delta-lithium metaaluminate by DFT-LDA → theoretical minimum direct band gap 6.519 eV
TiHfSSe3 (P3m1, No. 156), external pressure of 0.5 GPa by HSE12 (remark: doubtful) → theoretical band gap 0.6 eV
Ca2VO4 (I4/mmm, No. 139) by r2SCAN+SOC → N(E) within ~0.2 eV of EF 0.270 states/eV per atom, max. atomic spin moment ms 0.958 μ_B, maximum magnitude of the site-projected orbital moment 0.025 μ_B
Ga4SiGe3P4 (Cm, No. 8) by r2SCAN meta-GGA → theoretical band gap 1.0 eV
Ru5Ni (P-6m2, No. 187), external pressure of 5 GPa by WC → theoretical band gap 0.0 eV
InAlPAs (Pmm2, No. 25), (010)-plane biaxial strain: -3.6%, cell clamped out of plane by r2SCANh → theoretical band gap 1.7 eV
Ti4Ga3 (P6/mmm, No. 191) by HSE06 hybrid DFT → c33 244.6 GPa, c44 107.3 GPa, ν (Hill average) 0.177, isotropic aggregate VP 6.703 km s⁻¹, transverse elastic wave velocity in the polycrystal 4.200 km s⁻¹, Debye temperature derived from elastic moduli 551.3 K
Ba2Mg2SeS3 (Pmm2, No. 25), +1% uniaxial deformation along [001] by WC → theoretical band gap 2.0 eV
Cs2KZrOCl5 (I4mm, No. 107) by r2SCAN meta-GGA → ΔHf -2.4 eV atom⁻¹
In4AlAs4Sb (R3m, No. 160) by PET-MAD-S 1.6 (machine-learned potential) → ΔHf -0.4 eV atom⁻¹
SrPb3O4 (Pm) by rVV10 → highest Γ-point phonon frequency of the simulation cell 347.9 cm^-1
LaAgZnGa2 (I-4m2) by r2SCAN meta-GGA → ρ × λ parallel to the c axis 11.46 10⁻¹⁶ Ω m²
RbY2InS4 (P-6m2, No. 187) by r2SCAN meta-GGA → mean atomic volume 27 Å3/atom
RbCsZn2As2 (P-3m1) by DFT-LDA → c13 11.40 GPa, c33 55.75 GPa, c44 16.95 GPa, ν (Hill average) 0.227, isotropic aggregate VP 3.798 km s⁻¹, transverse elastic wave velocity in the polycrystal 2.258 km s⁻¹
Ba2La2Cu2S4TeSe (Amm2, No. 38) by vdW-DF2 → ΔHf -1.8 eV atom⁻¹
Sn3Pb3Si2 (P3m1, No. 156) by WC → N(E) within ~0.2 eV of EF 0.230 states/eV per atom